A neutral P monovacancy (V_{P}) in Ag6BaP2 in P4/mmm, No. 123 (36-atom cell) was studied in r2SCAN-L, where its N(E) within ~0.4 eV of EF equals 0.247 states/eV per atom. Pt substituting for In (Pt_{In}) in InPd3 in Pm-3m, No. 221 (25% Pt) was studied in LAK, where its N(E) within ~0.4 eV of EF equals 0.795 states/eV per atom. Lu substituting for Hf (Lu_{Hf}) (4-fold site) in Hf3Si2 in P4/mbm, No. 127 (1 in 24) was studied in r2SCAN meta-GGA, where its N(E) within ~0.4 eV of EF equals 0.630 states/eV per atom. Within HSE06 hybrid DFT, C substituting for N (C_{N}) (site 1 of 3) in Ga5InN3As3 in P3m1, No. 156 (1 in 12) is found to have a substitutional energy of 1.27 eV. O substituting for N (O_{N}) (site 1 of 4) in Al4GaBN6 in P3, No. 143 (1 in 18) was studied in r2SCAN meta-GGA, where its lattice parameter along the a axis equals 5.223 Å, its unit cell dimension c equals 4.991 Å, its mean dopant–nearest-neighbour distance equals 1.783 Å and its relative change in mean atomic volume equals 1.352 %. AlGa2In4P7 in Cm, No. 8 was studied in HSE06 hybrid DFT, where its calculated largest spacing between adjacent energy levels near the Fermi level equals 1.915 eV and its calculated occupied-unoccupied gap equals 1.915 eV. Sn3InTi12 in Pmmm, No. 47 was studied in r2SCAN+SOC, where its N(E) within ~0.4 eV of EF equals 1.413 states/eV per atom. Within WC, Na substituting for Ba (Na_{Ba}) in SrBa2TeO6 in R-3, No. 148 (1 in 8) is found to have a net μ_spin per cell of 1 μB and a highest spin magnetic moment among all atomic sites of 0.049 μB. Within rVV10, a neutral native Te interstitial (Te_{i}) in As2Te5 in C2/m, No. 12 (35-atom cell, Te-rich) is found to have a defect formation enthalpy ΔHf of 1.62 eV. Within rev-vdW-DF2, the (001) surface plane of Sn2AuPd8 in Immm, No. 71 (12.0 Å film) (remark: doubtful: it includes the strain energy of another functional's geometry) is found to have a γ_surf of 1.52 J/m². Hf substituting for Nb (Hf_{Nb}) (site 2 of 2) in Nb2TiPtS8 in P3m1, No. 156 (1 in 8) was studied in r2SCAN meta-GGA, where its N(E) within ~0.4 eV of EF equals 0.336 states/eV per atom. A (11-20) surface slab of VTa2C2 (about 9 Å thick (on the ordered crystal's own axes), with Ti for the outermost Ta) was studied in HSE06 hybrid DFT, where its N(E) within ~0.2 eV of EF equals 0.258 states/eV per atom.